Computed values

We ran HSE06-D3(BJ)//r2SCAN+rVV10 on the reaction O-H* + RuO4 → O-RuO3(OH)* at a full inhibitor layer of butyl(dimethylamino)dimethylsilane (bound by SiMe2(nBu)(NMe2) + H* → SiC6H15* + C2H7N; 2.1 per nm²) on amorphous SiO2 with 4.1×10¹⁴ OH/cm² (surface cell area 1.45 nm²) (remark: not checked against measurements; one patch of a glass that a learned potential made; the slab has a lower form) and found that its transition-state energy (relative to the separated reactants) is 1.12 eV, its activation barrier (from the adsorbed state) is 1.76 eV, its shift of the transition-state energy by the inhibitor (inhibited less uninhibited surface, each at its best site) is 0.32 eV and its reaction energy (from the separated reactants to the adsorbed products) is 0.88 eV.